Computed values

MgYPt4Al2 (space group R-3m, rhombohedral) by GGA-PBEsol -> D(E) averaged from about 0.2 eV below to about 0.2 eV above EF 0.430 states/eV per atom, Hill-averaged shear modulus GH 49.73 GPa, VRH-averaged elastic modulus E 133.3 GPa, elastic stiffness constant C11 241.4 GPa, elastic stiffness constant C12 126.8 GPa, elastic stiffness constant C13 103.9 GPa
CoPtNi3 (space group R3m, rhombohedral), (11-20) facet, 6.4 Å film by DFT-LDA -> D(E) averaged from about 0.2 eV below to about 0.2 eV above EF 1.569 states/eV per atom, spin polarization near the Fermi level -67.41 %, highest spin magnetic moment among all atomic sites 1.912 μB